Relaxed structures from a DFT study of Hf at the Σ5 (210)[001] symmetric tilt grain boundary in fcc Cu

They can include metastable forms and reference structures, such as a clean host or a free molecule. Learned potentials proposed many of the starting structures, and made any amorphous part.

A periodic cell (Cu179Hf), relaxed in r2SCAN with the first 30 atoms held:
180
Lattice="10.727 0 0 3.5757 7.9954 0 0 0 24.6857" pbc="T T T"
Cu 2.682 3.903 0
Cu 6.257 3.903 0
Cu 9.833 3.903 0
Cu 4.47 7.901 0
Cu 8.045 7.901 0
Cu 11.621 7.901 0
Cu 4.47 2.358 1.133
Cu 8.045 2.358 1.133
Cu 11.621 2.358 1.133
Cu 6.257 6.355 1.133
Cu 9.833 6.355 1.133
Cu 13.409 6.355 1.133
Cu 2.682 0.771 1.672
Cu 6.257 0.771 1.672
Cu 9.833 0.771 1.672
Cu 4.47 4.769 1.672
Cu 8.045 4.769 1.672
Cu 11.621 4.769 1.672
Cu 2.682 0.771 23.013
Cu 6.257 0.771 23.013
Cu 9.833 0.771 23.013
Cu 4.47 4.769 23.013
Cu 8.045 4.769 23.013
Cu 11.621 4.769 23.013
Cu 4.47 2.358 23.553
Cu 8.045 2.358 23.553
Cu 11.621 2.358 23.553
Cu 6.257 6.355 23.553
Cu 9.833 6.355 23.553
Cu 13.409 6.355 23.553
Cu 2.681 3.184 2.558
Cu 6.26 3.186 2.559
Cu 9.833 3.184 2.561
Cu 4.468 7.179 2.558
Cu 8.046 7.182 2.56
Cu 11.623 7.18 2.558
Cu 0.889 1.529 3.393
Cu 4.472 1.534 3.392
Cu 8.049 1.531 3.394
Cu 2.68 5.524 3.398
Cu 6.261 5.526 3.4
Cu 9.833 5.527 3.396
Cu 6.252 7.929 4.141
Cu 9.842 7.929 4.144
Cu 13.406 7.926 4.148
Cu 4.47 3.933 4.15
Cu 8.05 3.932 4.157
Cu 11.618 3.93 4.154
Cu 2.675 2.323 4.947
Cu 6.266 2.322 4.953
Cu 9.833 2.318 4.965
Cu 4.465 6.312 4.958
Cu 8.05 6.319 4.96
Cu 11.623 6.31 4.958
Cu 4.472 0.704 5.737
Cu 0.883 0.701 5.762
Cu 8.055 0.699 5.769
Cu 2.677 4.691 5.78
Cu 6.263 4.692 5.772
Cu 9.836 4.692 5.776
Cu 4.471 3.091 6.539
Cu 6.25 7.08 6.524
Cu 9.846 7.082 6.536
Cu 13.406 7.08 6.544
Cu 8.055 3.08 6.561
Cu 11.611 3.083 6.563
Cu 2.684 1.477 7.316
Cu 6.26 1.473 7.328
Cu 9.827 1.47 7.376
Cu 4.476 5.452 7.359
Cu 8.052 5.452 7.351
Cu 11.612 5.458 7.366
Cu 8.045 7.845 8.091
Cu 4.474 7.863 8.141
Cu 2.667 3.84 8.185
Cu 6.279 3.846 8.18
Cu 9.829 3.839 8.221
Cu 11.617 7.85 8.173
Cu 4.476 2.281 8.896
Cu 13.421 6.235 8.89
Cu 6.265 6.259 8.89
Cu 9.82 6.257 8.91
Cu 8.041 2.255 8.964
Cu 11.62 2.256 8.958
Cu 2.75 0.625 9.663
Cu 6.179 0.607 9.685
Cu 9.837 0.569 9.758
Cu 4.492 4.582 9.762
Cu 8.046 4.644 9.782
Cu 11.604 4.625 9.794
Cu 4.496 6.995 10.566
Cu 11.638 6.967 10.629
Cu 8.012 7.096 10.619
Cu 2.629 3.078 10.724
Cu 6.325 3.078 10.738
Hf 9.822 2.929 11.133
Cu 7.872 1.233 11.162
Cu 1.071 1.259 11.159
Cu 4.464 1.535 11.172
Cu 2.739 5.488 11.182
Cu 6.249 5.516 11.198
Cu 9.789 5.582 11.215
Cu 9.853 0.123 12.306
Cu 4.483 4.054 12.34
Cu 2.78 0.004 12.354
Cu 6.127 0.021 12.359
Cu 11.708 4.326 12.445
Cu 7.94 4.283 12.47
Cu 4.456 1.701 13.449
Cu 0.871 1.85 13.358
Cu 8.066 1.826 13.362
Cu 6.172 5.743 13.484
Cu 9.824 5.749 13.491
Cu 2.762 5.784 13.455
Cu 2.703 3.34 14.035
Cu 9.831 3.384 14.035
Cu 11.636 7.346 13.969
Cu 4.473 7.406 14.022
Cu 6.223 3.312 14.053
Cu 8.015 7.289 14.099
Cu 2.657 0.907 14.885
Cu 6.277 0.873 14.865
Cu 9.827 0.919 14.854
Cu 4.458 4.881 14.937
Cu 8.008 4.893 14.94
Cu 11.655 4.92 14.92
Cu 4.465 2.494 15.734
Cu 8.04 2.507 15.709
Cu 11.617 2.523 15.709
Cu 13.419 6.533 15.733
Cu 6.226 6.519 15.761
Cu 9.842 6.513 15.755
Cu 0.88 0.105 16.494
Cu 4.463 0.086 16.505
Cu 8.054 0.089 16.475
Cu 2.682 4.08 16.509
Cu 6.244 4.076 16.515
Cu 9.833 4.091 16.501
Cu 2.673 1.672 17.302
Cu 6.261 1.663 17.29
Cu 9.829 1.68 17.287
Cu 4.458 5.677 17.325
Cu 8.039 5.678 17.318
Cu 11.629 5.674 17.316
Cu 4.467 3.256 18.124
Cu 8.043 3.263 18.112
Cu 11.617 3.263 18.117
Cu 6.247 7.268 18.134
Cu 9.839 7.265 18.127
Cu 13.405 7.268 18.125
Cu 0.886 0.853 18.898
Cu 4.47 0.851 18.897
Cu 8.046 0.852 18.89
Cu 2.679 4.845 18.906
Cu 6.254 4.848 18.903
Cu 9.832 4.85 18.902
Cu 2.677 2.44 19.713
Cu 6.26 2.439 19.707
Cu 9.83 2.442 19.708
Cu 4.465 6.442 19.724
Cu 8.044 6.443 19.716
Cu 11.622 6.44 19.721
Cu 2.68 0.033 20.531
Cu 6.258 0.031 20.529
Cu 9.83 0.03 20.529
Cu 4.469 4.025 20.528
Cu 8.045 4.026 20.524
Cu 11.617 4.025 20.526
Cu 0.89 1.598 21.28
Cu 4.471 1.598 21.279
Cu 8.045 1.598 21.278
Cu 2.681 5.594 21.282
Cu 6.257 5.597 21.279
Cu 9.832 5.597 21.281
Cu 2.681 3.222 22.124
Cu 6.258 3.222 22.121
Cu 9.832 3.223 22.123
Cu 4.469 7.223 22.127
Cu 8.045 7.221 22.126
Cu 11.621 7.222 22.127

A periodic cell (Cu179Hf), relaxed in r2SCAN with the first 30 atoms held:
180
Lattice="10.727 0 0 3.5757 7.9954 0 0 0 24.6857" pbc="T T T"
Cu 2.682 3.903 0
Cu 6.257 3.903 0
Cu 9.833 3.903 0
Cu 4.47 7.901 0
Cu 8.045 7.901 0
Cu 11.621 7.901 0
Cu 4.47 2.358 1.133
Cu 8.045 2.358 1.133
Cu 11.621 2.358 1.133
Cu 6.257 6.355 1.133
Cu 9.833 6.355 1.133
Cu 13.409 6.355 1.133
Cu 2.682 0.771 1.672
Cu 6.257 0.771 1.672
Cu 9.833 0.771 1.672
Cu 4.47 4.769 1.672
Cu 8.045 4.769 1.672
Cu 11.621 4.769 1.672
Cu 2.682 0.771 23.013
Cu 6.257 0.771 23.013
Cu 9.833 0.771 23.013
Cu 4.47 4.769 23.013
Cu 8.045 4.769 23.013
Cu 11.621 4.769 23.013
Cu 4.47 2.358 23.553
Cu 8.045 2.358 23.553
Cu 11.621 2.358 23.553
Cu 6.257 6.355 23.553
Cu 9.833 6.355 23.553
Cu 13.409 6.355 23.553
Cu 2.682 3.205 2.551
Cu 6.258 3.205 2.553
Cu 9.833 3.205 2.554
Cu 4.47 7.199 2.555
Cu 8.046 7.201 2.556
Cu 11.622 7.201 2.554
Cu 0.893 1.561 3.392
Cu 4.472 1.562 3.394
Cu 8.045 1.563 3.393
Cu 2.681 5.559 3.397
Cu 6.256 5.56 3.398
Cu 9.835 5.561 3.397
Cu 4.47 3.977 4.145
Cu 8.043 3.979 4.143
Cu 11.621 3.976 4.144
Cu 6.256 7.974 4.144
Cu 9.835 7.974 4.144
Cu 13.408 7.974 4.144
Cu 2.682 2.378 4.941
Cu 9.831 2.378 4.949
Cu 6.258 2.381 4.952
Cu 4.466 6.373 4.957
Cu 8.045 6.374 4.955
Cu 11.623 6.372 4.954
Cu 0.888 0.77 5.757
Cu 4.473 0.772 5.757
Cu 8.046 0.771 5.759
Cu 2.686 4.76 5.77
Cu 6.253 4.77 5.771
Cu 9.831 4.764 5.763
Cu 4.469 3.168 6.542
Cu 8.044 3.176 6.537
Cu 11.622 3.165 6.537
Cu 6.255 7.169 6.539
Cu 9.839 7.164 6.534
Cu 13.404 7.16 6.539
Cu 2.68 1.571 7.326
Cu 6.268 1.569 7.344
Cu 9.824 1.569 7.341
Cu 11.624 5.542 7.344
Cu 4.464 5.557 7.365
Cu 8.046 5.567 7.352
Cu 4.451 7.967 8.133
Cu 8.058 7.97 8.132
Cu 11.625 7.951 8.144
Cu 2.677 3.945 8.185
Cu 6.258 3.968 8.163
Cu 9.835 3.959 8.159
Cu 4.482 2.378 8.912
Cu 8.049 2.384 8.919
Cu 11.605 2.379 8.914
Cu 6.247 6.394 8.916
Cu 9.869 6.363 8.902
Cu 13.378 6.35 8.911
Cu 6.296 0.733 9.732
Cu 9.797 0.737 9.73
Cu 2.677 0.782 9.707
Cu 8.05 4.773 9.734
Cu 4.463 4.713 9.772
Cu 11.62 4.721 9.785
Cu 4.419 7.163 10.536
Cu 8.085 7.183 10.537
Cu 6.314 3.19 10.605
Cu 9.778 3.209 10.627
Cu 2.678 3.132 10.728
Cu 11.629 7.161 10.674
Cu 0.793 1.616 11.182
Cu 4.564 1.619 11.183
Cu 8.05 1.574 11.21
Cu 2.69 5.559 11.206
Cu 6.26 5.582 11.189
Cu 9.819 5.598 11.204
Cu 6.223 0.013 12.341
Hf 2.672 0.095 12.343
Cu 4.527 4.015 12.343
Cu 8.031 4.04 12.343
Cu 11.575 4.036 12.342
Cu 13.45 7.993 12.343
Cu 0.794 1.616 13.504
Cu 4.56 1.621 13.504
Cu 8.048 1.575 13.476
Cu 2.689 5.561 13.478
Cu 6.259 5.581 13.496
Cu 9.819 5.599 13.48
Cu 2.677 3.134 13.959
Cu 11.627 7.162 14.009
Cu 6.312 3.19 14.08
Cu 9.778 3.209 14.056
Cu 4.418 7.165 14.147
Cu 8.085 7.182 14.146
Cu 4.461 4.714 14.915
Cu 11.619 4.723 14.9
Cu 8.05 4.773 14.95
Cu 6.295 0.734 14.953
Cu 9.797 0.738 14.955
Cu 2.677 0.782 14.98
Cu 4.48 2.381 15.774
Cu 8.047 2.386 15.766
Cu 11.604 2.381 15.771
Cu 6.247 6.394 15.77
Cu 9.869 6.365 15.783
Cu 13.377 6.352 15.773
Cu 2.675 3.946 16.502
Cu 6.258 3.968 16.522
Cu 9.835 3.96 16.524
Cu 11.624 7.951 16.539
Cu 4.45 7.968 16.552
Cu 8.057 7.97 16.552
Cu 6.267 1.57 17.34
Cu 9.822 1.57 17.344
Cu 11.623 5.542 17.342
Cu 4.463 5.558 17.32
Cu 8.046 5.568 17.334
Cu 2.679 1.572 17.359
Cu 4.469 3.169 18.144
Cu 8.044 3.177 18.148
Cu 11.62 3.166 18.15
Cu 6.254 7.17 18.145
Cu 13.404 7.16 18.147
Cu 9.838 7.165 18.151
Cu 0.888 0.771 18.928
Cu 4.472 0.772 18.928
Cu 8.046 0.771 18.926
Cu 2.687 4.759 18.916
Cu 6.253 4.771 18.914
Cu 9.831 4.764 18.922
Cu 2.681 2.378 19.745
Cu 6.259 2.381 19.733
Cu 9.83 2.377 19.737
Cu 4.466 6.373 19.727
Cu 8.045 6.374 19.73
Cu 11.622 6.371 19.732
Cu 4.471 3.977 20.541
Cu 8.043 3.979 20.542
Cu 11.621 3.976 20.542
Cu 6.257 7.974 20.541
Cu 9.834 7.975 20.542
Cu 13.408 7.973 20.542
Cu 0.893 1.561 21.294
Cu 4.473 1.562 21.292
Cu 8.044 1.562 21.293
Cu 2.682 5.558 21.288
Cu 6.257 5.56 21.288
Cu 9.834 5.56 21.289
Cu 2.683 3.205 22.134
Cu 6.257 3.204 22.132
Cu 9.832 3.204 22.132
Cu 4.469 7.199 22.129
Cu 8.044 7.2 22.13
Cu 11.622 7.2 22.131

A periodic cell (Cu180Hf), relaxed in r2SCAN with the first 30 atoms held:
181
Lattice="10.727 0 0 3.5757 7.9954 0 0 0 24.6857" pbc="T T T"
Cu 2.682 3.903 0
Cu 6.257 3.903 0
Cu 9.833 3.903 0
Cu 4.47 7.901 0
Cu 8.045 7.901 0
Cu 11.621 7.901 0
Cu 4.47 2.358 1.133
Cu 8.045 2.358 1.133
Cu 11.621 2.358 1.133
Cu 6.257 6.355 1.133
Cu 9.833 6.355 1.133
Cu 13.409 6.355 1.133
Cu 2.682 0.771 1.672
Cu 6.257 0.771 1.672
Cu 9.833 0.771 1.672
Cu 4.47 4.769 1.672
Cu 8.045 4.769 1.672
Cu 11.621 4.769 1.672
Cu 2.682 0.771 23.013
Cu 6.257 0.771 23.013
Cu 9.833 0.771 23.013
Cu 4.47 4.769 23.013
Cu 8.045 4.769 23.013
Cu 11.621 4.769 23.013
Cu 4.47 2.358 23.553
Cu 8.045 2.358 23.553
Cu 11.621 2.358 23.553
Cu 6.257 6.355 23.553
Cu 9.833 6.355 23.553
Cu 13.409 6.355 23.553
Cu 2.682 3.204 2.548
Cu 6.259 3.204 2.544
Cu 9.832 3.204 2.545
Cu 4.471 7.2 2.548
Cu 11.62 7.197 2.547
Cu 8.045 7.196 2.552
Cu 0.892 1.561 3.385
Cu 4.471 1.559 3.381
Cu 8.046 1.557 3.382
Cu 2.685 5.555 3.387
Cu 6.26 5.554 3.393
Cu 9.827 5.554 3.393
Cu 4.475 3.969 4.137
Cu 8.045 3.971 4.138
Cu 11.615 3.973 4.132
Cu 6.257 7.969 4.132
Cu 9.832 7.966 4.131
Cu 13.409 7.967 4.127
Cu 2.68 2.372 4.933
Cu 6.264 2.371 4.926
Cu 9.826 2.374 4.934
Cu 4.473 6.363 4.937
Cu 11.618 6.364 4.936
Cu 8.043 6.363 4.956
Cu 0.888 0.762 5.735
Cu 4.47 0.766 5.725
Cu 8.049 0.763 5.736
Cu 2.679 4.75 5.739
Cu 6.269 4.747 5.767
Cu 9.822 4.759 5.764
Cu 4.482 3.147 6.523
Cu 8.045 3.161 6.537
Cu 11.606 3.163 6.515
Cu 6.251 7.146 6.514
Cu 9.838 7.156 6.52
Cu 13.409 7.152 6.506
Cu 2.669 1.551 7.302
Cu 6.27 1.564 7.306
Cu 9.834 1.563 7.319
Cu 4.468 5.523 7.309
Cu 11.623 5.552 7.32
Cu 8.039 5.542 7.382
Cu 2.681 3.919 8.103
Cu 4.463 7.934 8.099
Cu 8.035 7.962 8.06
Cu 11.641 7.963 8.108
Cu 6.259 3.931 8.195
Cu 9.826 3.962 8.164
Cu 4.456 2.335 8.895
Cu 8.06 2.382 8.917
Cu 11.62 2.356 8.887
Cu 6.2 6.331 8.883
Cu 13.443 6.34 8.866
Cu 9.85 6.374 8.895
Cu 2.626 0.73 9.681
Cu 9.878 0.727 9.687
Cu 6.275 0.768 9.683
Cu 4.409 4.67 9.712
Cu 11.672 4.732 9.676
Cu 8.032 4.72 9.852
Cu 7.996 7.214 10.356
Cu 11.701 7.161 10.504
Cu 9.913 3.145 10.575
Cu 2.622 3.158 10.585
Cu 4.43 7.159 10.6
Cu 6.244 3.08 10.717
Cu 0.905 1.535 11.206
Cu 8.161 1.539 11.169
Cu 4.358 1.578 11.178
Cu 6.072 5.492 11.167
Cu 9.995 5.52 11.161
Cu 2.674 5.554 11.198
Hf 6.252 0.051 12.342
Cu 8.15 3.704 12.346
Cu 4.362 3.932 12.342
Cu 11.665 3.945 12.344
Cu 8.011 6.037 12.339
Cu 6.267 7.936 12.343
Cu 13.4 7.956 12.341
Cu 0.904 1.533 13.481
Cu 8.158 1.537 13.519
Cu 4.358 1.574 13.509
Cu 6.074 5.492 13.516
Cu 9.99 5.515 13.525
Cu 2.675 5.552 13.488
Cu 6.243 3.079 13.972
Cu 9.911 3.141 14.113
Cu 2.623 3.156 14.099
Cu 4.429 7.157 14.083
Cu 11.699 7.156 14.178
Cu 7.994 7.21 14.327
Cu 8.03 4.718 14.839
Cu 2.626 0.727 15.004
Cu 9.876 0.723 14.998
Cu 6.274 0.764 15.004
Cu 4.41 4.668 14.972
Cu 11.671 4.73 15.007
Cu 4.456 2.334 15.792
Cu 8.059 2.382 15.77
Cu 11.619 2.355 15.799
Cu 6.199 6.329 15.802
Cu 13.442 6.339 15.819
Cu 9.85 6.371 15.792
Cu 6.256 3.928 16.493
Cu 9.826 3.96 16.521
Cu 2.68 3.917 16.581
Cu 4.463 7.931 16.585
Cu 8.033 7.96 16.623
Cu 11.64 7.96 16.576
Cu 8.038 5.541 17.304
Cu 2.668 1.549 17.383
Cu 6.268 1.562 17.378
Cu 9.834 1.562 17.366
Cu 4.468 5.52 17.377
Cu 11.624 5.551 17.366
Cu 8.045 3.159 18.148
Cu 4.481 3.146 18.164
Cu 11.606 3.162 18.171
Cu 6.251 7.144 18.172
Cu 9.837 7.156 18.165
Cu 13.409 7.151 18.179
Cu 8.048 0.762 18.948
Cu 2.679 4.748 18.947
Cu 6.269 4.745 18.92
Cu 9.821 4.759 18.921
Cu 0.888 0.76 18.95
Cu 4.471 0.764 18.96
Cu 4.472 6.361 19.749
Cu 8.043 6.362 19.729
Cu 11.618 6.363 19.749
Cu 2.679 2.37 19.753
Cu 6.264 2.37 19.759
Cu 9.827 2.373 19.75
Cu 4.474 3.967 20.549
Cu 8.046 3.969 20.548
Cu 11.614 3.972 20.553
Cu 6.257 7.967 20.555
Cu 9.834 7.965 20.555
Cu 13.408 7.967 20.558
Cu 0.891 1.559 21.301
Cu 4.471 1.558 21.305
Cu 8.047 1.556 21.303
Cu 2.683 5.554 21.299
Cu 6.261 5.553 21.292
Cu 9.828 5.553 21.293
Cu 2.681 3.203 22.138
Cu 6.259 3.204 22.141
Cu 9.831 3.202 22.14
Cu 4.471 7.198 22.138
Cu 8.045 7.196 22.133
Cu 11.619 7.197 22.139

A periodic cell (Cu179Hf), relaxed in r2SCAN with the first 30 atoms held:
180
Lattice="10.727 0 0 3.5757 7.9954 0 0 0 24.6857" pbc="T T T"
Cu 2.682 3.903 0
Cu 6.257 3.903 0
Cu 9.833 3.903 0
Cu 4.47 7.901 0
Cu 8.045 7.901 0
Cu 11.621 7.901 0
Cu 4.47 2.358 1.133
Cu 8.045 2.358 1.133
Cu 11.621 2.358 1.133
Cu 6.257 6.355 1.133
Cu 9.833 6.355 1.133
Cu 13.409 6.355 1.133
Cu 2.682 0.771 1.672
Cu 6.257 0.771 1.672
Cu 9.833 0.771 1.672
Cu 4.47 4.769 1.672
Cu 8.045 4.769 1.672
Cu 11.621 4.769 1.672
Cu 2.682 0.771 23.013
Cu 6.257 0.771 23.013
Cu 9.833 0.771 23.013
Cu 4.47 4.769 23.013
Cu 8.045 4.769 23.013
Cu 11.621 4.769 23.013
Cu 4.47 2.358 23.553
Cu 8.045 2.358 23.553
Cu 11.621 2.358 23.553
Cu 6.257 6.355 23.553
Cu 9.833 6.355 23.553
Cu 13.409 6.355 23.553
Cu 2.681 3.206 2.547
Cu 6.257 3.207 2.556
Cu 9.834 3.204 2.555
Cu 4.469 7.202 2.558
Cu 8.045 7.2 2.558
Cu 11.622 7.202 2.554
Cu 0.892 1.563 3.396
Cu 4.47 1.563 3.394
Cu 8.045 1.565 3.394
Cu 2.688 5.558 3.397
Cu 6.251 5.564 3.4
Cu 9.832 5.56 3.393
Cu 8.043 3.984 4.143
Cu 11.623 3.978 4.148
Cu 9.835 7.976 4.143
Cu 13.406 7.975 4.148
Cu 4.467 3.976 4.151
Cu 6.255 7.976 4.152
Cu 2.68 2.382 4.939
Cu 11.624 6.37 4.942
Cu 6.258 2.381 4.952
Cu 9.831 2.382 4.951
Cu 4.466 6.376 4.965
Cu 8.044 6.38 4.956
Cu 0.882 0.775 5.766
Cu 4.476 0.775 5.76
Cu 8.046 0.777 5.762
Cu 2.676 4.761 5.779
Cu 6.252 4.776 5.77
Cu 9.839 4.768 5.759
Cu 4.47 3.173 6.547
Cu 8.046 3.178 6.534
Cu 11.617 3.171 6.548
Cu 9.862 7.162 6.526
Cu 13.385 7.16 6.535
Cu 6.247 7.181 6.552
Cu 2.684 1.579 7.335
Cu 6.265 1.57 7.346
Cu 8.06 5.583 7.336
Cu 9.819 1.574 7.352
Cu 4.441 5.549 7.367
Cu 11.626 5.565 7.362
Cu 6.282 3.974 8.143
Cu 9.812 3.998 8.144
Cu 4.42 7.946 8.147
Cu 8.093 7.951 8.139
Cu 2.679 3.943 8.203
Cu 11.618 7.981 8.164
Cu 4.525 2.447 8.946
Cu 8.043 2.418 8.925
Cu 11.566 2.409 8.934
Cu 6.247 6.321 8.878
Cu 9.849 6.399 8.946
Cu 13.39 6.386 8.948
Cu 11.616 4.748 9.745
Cu 6.258 0.791 9.759
Cu 9.811 0.77 9.771
Cu 4.445 4.796 9.814
Cu 8.069 4.832 9.772
Hf 2.697 0.736 9.895
Cu 9.781 3.243 10.611
Cu 6.314 3.322 10.631
Cu 11.598 7.24 10.636
Cu 2.677 3.245 10.76
Cu 4.339 7.175 10.804
Cu 8.193 7.196 10.829
Cu 8.024 1.65 11.221
Cu 2.56 5.621 11.249
Cu 9.927 5.579 11.242
Cu 6.272 5.743 11.201
Cu 4.64 1.738 11.302
Cu 11.468 1.684 11.295
Cu 8.058 4.079 12.348
Cu 6.327 0.07 12.411
Cu 9.762 0.071 12.399
Cu 11.598 4.017 12.393
Cu 4.481 4.125 12.35
Cu 2.679 0.027 12.486
Cu 0.911 1.563 13.542
Cu 4.447 1.553 13.538
Cu 8.048 1.606 13.499
Cu 2.67 5.581 13.507
Cu 6.266 5.573 13.479
Cu 9.839 5.579 13.504
Cu 2.69 3.171 14.033
Cu 6.244 3.168 14.008
Cu 9.836 3.165 14.045
Cu 4.453 7.155 14.06
Cu 8.064 7.154 14.06
Cu 11.619 7.174 14.075
Cu 9.824 0.742 14.945
Cu 6.266 0.753 14.944
Cu 4.472 4.734 14.921
Cu 8.042 4.727 14.922
Cu 11.621 4.729 14.939
Cu 2.68 0.737 14.986
Cu 4.472 2.385 15.78
Cu 8.041 2.381 15.772
Cu 11.62 2.381 15.788
Cu 6.256 6.37 15.758
Cu 9.837 6.376 15.772
Cu 13.404 6.375 15.775
Cu 2.685 3.959 16.519
Cu 6.258 3.959 16.515
Cu 9.828 3.962 16.522
Cu 4.462 7.956 16.531
Cu 8.053 7.957 16.527
Cu 11.62 7.961 16.537
Cu 2.684 1.569 17.35
Cu 6.258 1.565 17.341
Cu 9.829 1.567 17.339
Cu 4.471 5.558 17.328
Cu 8.044 5.561 17.327
Cu 11.62 5.559 17.334
Cu 4.473 3.171 18.149
Cu 8.043 3.171 18.145
Cu 11.62 3.173 18.149
Cu 6.258 7.167 18.138
Cu 9.833 7.165 18.148
Cu 13.408 7.167 18.149
Cu 0.893 0.77 18.92
Cu 4.47 0.768 18.921
Cu 8.045 0.77 18.924
Cu 2.683 4.767 18.916
Cu 6.258 4.767 18.914
Cu 9.831 4.767 18.918
Cu 2.682 2.38 19.736
Cu 6.259 2.377 19.734
Cu 9.832 2.378 19.733
Cu 4.472 6.374 19.728
Cu 8.044 6.374 19.729
Cu 11.62 6.373 19.732
Cu 4.471 3.978 20.54
Cu 8.045 3.978 20.54
Cu 11.621 3.978 20.542
Cu 6.258 7.975 20.538
Cu 9.832 7.974 20.54
Cu 13.409 7.975 20.541
Cu 0.894 1.561 21.29
Cu 4.471 1.561 21.29
Cu 8.045 1.561 21.292
Cu 2.684 5.558 21.289
Cu 6.258 5.56 21.288
Cu 9.832 5.559 21.29
Cu 2.683 3.203 22.131
Cu 6.258 3.204 22.13
Cu 9.832 3.202 22.13
Cu 4.47 7.201 22.129
Cu 8.045 7.2 22.129
Cu 11.621 7.199 22.129

A periodic cell (Cu179Hf), relaxed in r2SCAN with the first 30 atoms held:
180
Lattice="10.727 0 0 3.5757 7.9954 0 0 0 24.6857" pbc="T T T"
Cu 2.682 3.903 0
Cu 6.257 3.903 0
Cu 9.833 3.903 0
Cu 4.47 7.901 0
Cu 8.045 7.901 0
Cu 11.621 7.901 0
Cu 4.47 2.358 1.133
Cu 8.045 2.358 1.133
Cu 11.621 2.358 1.133
Cu 6.257 6.355 1.133
Cu 9.833 6.355 1.133
Cu 13.409 6.355 1.133
Cu 2.682 0.771 1.672
Cu 6.257 0.771 1.672
Cu 9.833 0.771 1.672
Cu 4.47 4.769 1.672
Cu 8.045 4.769 1.672
Cu 11.621 4.769 1.672
Cu 2.682 0.771 23.013
Cu 6.257 0.771 23.013
Cu 9.833 0.771 23.013
Cu 4.47 4.769 23.013
Cu 8.045 4.769 23.013
Cu 11.621 4.769 23.013
Cu 4.47 2.358 23.553
Cu 8.045 2.358 23.553
Cu 11.621 2.358 23.553
Cu 6.257 6.355 23.553
Cu 9.833 6.355 23.553
Cu 13.409 6.355 23.553
Cu 2.688 3.197 2.553
Cu 6.257 3.199 2.552
Cu 9.828 3.194 2.554
Cu 4.469 7.199 2.56
Cu 8.04 7.194 2.551
Cu 11.628 7.19 2.555
Cu 8.04 1.547 3.395
Cu 0.893 1.553 3.401
Cu 4.476 1.552 3.393
Cu 9.828 5.55 3.392
Cu 2.688 5.553 3.396
Cu 6.256 5.558 3.395
Cu 4.479 3.967 4.144
Cu 8.037 3.964 4.139
Cu 11.621 3.974 4.108
Cu 9.834 7.946 4.128
Cu 6.258 7.969 4.153
Cu 13.409 7.96 4.159
Cu 2.697 2.367 4.942
Cu 9.814 2.361 4.944
Cu 6.261 2.361 4.954
Cu 11.616 6.348 4.962
Cu 4.475 6.367 4.96
Cu 8.045 6.355 4.953
Cu 4.512 0.738 5.747
Cu 8.008 0.728 5.754
Cu 0.887 0.766 5.788
Cu 6.264 4.75 5.767
Cu 2.695 4.759 5.755
Cu 9.816 4.753 5.752
Cu 4.492 3.142 6.54
Cu 8.027 3.148 6.546
Cu 11.619 3.18 6.465
Cu 6.271 7.161 6.535
Cu 9.833 7.138 6.562
Cu 13.396 7.132 6.551
Cu 2.744 1.528 7.311
Cu 9.767 1.515 7.316
Cu 4.512 5.538 7.341
Cu 6.259 1.546 7.384
Cu 11.611 5.526 7.378
Cu 8.016 5.568 7.353
Cu 2.748 4.012 8.14
Cu 9.762 4.012 8.142
Cu 6.263 3.938 8.19
Cu 4.477 7.875 8.159
Cu 8.05 7.943 8.185
Cu 11.608 7.93 8.195
Cu 6.274 6.349 8.943
Cu 13.412 6.367 8.938
Cu 4.44 2.373 8.951
Cu 8.075 2.368 8.955
Hf 11.618 2.379 8.962
Cu 9.814 6.383 8.961
Cu 2.731 0.679 9.83
Cu 6.252 0.748 9.785
Cu 9.783 0.67 9.841
Cu 4.47 4.739 9.792
Cu 8.044 4.733 9.795
Cu 11.618 4.836 9.812
Cu 6.249 3.187 10.666
Cu 4.485 7.163 10.66
Cu 8.072 7.158 10.712
Cu 11.572 7.185 10.747
Cu 2.708 3.194 10.781
Cu 9.808 3.167 10.789
Cu 4.49 1.593 11.236
Cu 8.008 1.606 11.242
Cu 2.693 5.62 11.23
Cu 6.262 5.591 11.23
Cu 9.811 5.561 11.245
Cu 0.903 1.5 11.335
Cu 2.707 0.042 12.388
Cu 9.813 0.046 12.387
Cu 6.242 0.059 12.38
Cu 11.627 4.04 12.372
Cu 4.504 4.085 12.386
Cu 7.998 4.066 12.394
Cu 4.475 1.622 13.502
Cu 8.033 1.614 13.506
Cu 2.681 5.613 13.496
Cu 6.255 5.634 13.502
Cu 9.829 5.607 13.503
Cu 0.892 1.631 13.574
Cu 2.697 3.21 14.044
Cu 9.815 3.205 14.046
Cu 4.463 7.211 14.041
Cu 11.611 7.195 14.04
Cu 6.252 3.21 14.065
Cu 8.053 7.205 14.054
Cu 2.692 0.772 14.939
Cu 6.255 0.77 14.937
Cu 9.818 0.767 14.938
Cu 4.472 4.777 14.934
Cu 8.036 4.772 14.935
Cu 11.621 4.758 14.922
Cu 4.47 2.409 15.776
Cu 8.04 2.409 15.776
Cu 11.619 2.42 15.801
Cu 6.255 6.408 15.773
Cu 9.832 6.402 15.769
Cu 13.405 6.403 15.766
Cu 2.685 3.988 16.525
Cu 6.254 3.988 16.53
Cu 9.827 3.99 16.522
Cu 4.467 7.987 16.522
Cu 8.047 7.983 16.527
Cu 11.617 7.98 16.523
Cu 2.683 1.587 17.338
Cu 6.257 1.586 17.335
Cu 9.829 1.586 17.335
Cu 4.468 5.587 17.333
Cu 8.043 5.585 17.334
Cu 11.62 5.58 17.328
Cu 4.47 3.191 18.149
Cu 8.044 3.191 18.148
Cu 6.257 7.189 18.146
Cu 9.833 7.186 18.145
Cu 13.406 7.186 18.143
Cu 11.619 3.194 18.153
Cu 0.893 0.787 18.918
Cu 4.47 0.787 18.919
Cu 8.044 0.786 18.918
Cu 2.683 4.786 18.918
Cu 6.257 4.786 18.92
Cu 9.832 4.784 18.918
Cu 2.681 2.391 19.733
Cu 6.257 2.391 19.732
Cu 9.832 2.391 19.732
Cu 4.469 6.39 19.73
Cu 8.045 6.389 19.731
Cu 11.619 6.387 19.728
Cu 4.469 3.99 20.541
Cu 8.044 3.989 20.541
Cu 11.621 3.989 20.541
Cu 6.258 7.987 20.54
Cu 9.833 7.986 20.54
Cu 13.408 7.986 20.538
Cu 0.893 1.569 21.289
Cu 4.469 1.571 21.29
Cu 8.046 1.569 21.289
Cu 2.682 5.568 21.288
Cu 6.258 5.568 21.289
Cu 9.833 5.567 21.289
Cu 2.681 3.209 22.131
Cu 6.258 3.208 22.131
Cu 9.833 3.208 22.131
Cu 4.47 7.206 22.13
Cu 8.046 7.205 22.13
Cu 11.62 7.204 22.128
